Calculated properties

clean (0001) surface of ruthenium, surface Ru atom (bonded to 9 Ru, and to O of the adsorbate; level with the adsorbate-free surface's top heavy atom) beside reacted HCOOH (split into CHO2 (on Ru) and H (on Ru)), adsorption density 0.99 nm⁻²; PBEsol ΔSCF on r2SCAN+rVV10 geometries (remark: other products may be lower); Ru 3d5/2 BE (vs. E_F, one-point calibration to experiment): 279.87 eV; ΔE_B(Ru 3d5/2) relative to the substrate line: -0.12 eV
amorphous phase of In-Ga-Zn-O with 1:1:2 cation stoichiometry, Ga atom (with a share of the trapped electrons; neighbours O at 1.84, 1.89 and 1.98 Å; nearest metal Zn at 2.45 Å; 2.1 Å from the defect) at an O vacancy (charge 0; the missing O was bonded to 1 In, 1 Ga and 2 Zn; nearest metals Zn at 1.8 Å, Ga at 2.1 Å, In at 2.5 Å, Zn at 2.6 Å and Zn at 2.9 Å); DFT-r2SCAN (remark: such values missed their lab check; a learned potential made the glass); ⁷¹Ga QCC (C_Q): -22.1 MHz; EFG asymmetry parameter η: 0.76
monoclinic HfO₂, Hf-site Ca, most favourable atomic arrangement for each defect charge; DD-r2SCAN (remark: a doubtful state; not checked against measurements); relaxation volume ΔV_rel of the 0 charge state: 5.9 Å3; strain derivative of the formation energy in charge state 0 under tensile biaxial strain in the (001) plane: -145 meV/%; dE_f/dε (uniaxial stress ∥ [100], tensile ε > 0, q = 0): -58 meV/%
a Si dangling bond (backed by two Ge and one O) near the interface of HfO2/SiO2 on Si0.75Ge0.25(001) strained to Si, 0.4 Å into the Si0.75Ge0.25 from interface 4, the lower (001) face of Si0.75Ge0.25 against SiO2, total charge 0, reaction: among the atoms of Si-H + HCl, a step that breaks Si-H, O-H and Hf-Cl and forms Si-Cl and H-H; RPBE (remark: one path at one site in one model; a more direct path may be much lower; the products have a lower arrangement; not checked against measurements); E_a,rev: 0.85 eV
isolated neutral F–Ga atom pair, most stable electronic state found, E = 0 for the dissociated atoms; scalar-relativistic LDA (remark: not checked against measurements); E_int at R = 1 Å: 33.11 eV; E_int at R = 1.1 Å: 15.64 eV; E_int at R = 1.2 Å: 5.330 eV; E_int at R = 1.3 Å: -0.635 eV; E_int at R = 1.4 Å: -4.001 eV; E_int at R = 1.5 Å: -5.823 eV
single Rb impurity in carbon-doped silicon oxide (SiCOH) with 25% CH₂ bridging, charge state +1, E_F at midgap, averaged over the lowest-energy site of each cell; DFT-r2SCAN (remark: not checked against measurements; the glass is a bond-switching model); E_sol (ref. bulk Rb): -1.64 eV; E_sol vs. isolated Rb atom: -2.38 eV
amorphous SiO₂ surface bearing 4.1 OH groups per nm², reaction [C2H3O2]* + Hf(MeCp)2Me2 → Me* + [C2H3O2]Hf(MeCp)2Me (Hf(MeCp)2Me2 = dimethylbis(methylcyclopentadienyl)hafnium) at a full inhibitor layer of acetic acid (bound by AcOH + OH* → C2H3O2* + H2O; 3.4 per nm²), less one molecule per cell,, 1.45 nm² surface unit cell, gas-phase pressure of 10 Pa; transition-state theory on r2SCAN+rVV10 (remark: not checked against measurements; from a constrained structure, not a true saddle; one patch of a glass that a learned potential made; the slab has a lower form; with estimated vibrations); log10 A (s⁻¹), reaction from the adsorbed state, 250 °C: 11.2; log10(k/s⁻¹) from the adsorbed state at 250 °C: -1.4
gas-phase dissociative ionization e⁻ + SnCpMe3 → SnMe3⁺ + Cp + 2 e⁻; r2SCAN-D4//ωB97X-D3(BJ) (remark: not checked against measurements); 0 K thermochemical threshold energy: 8.66 eV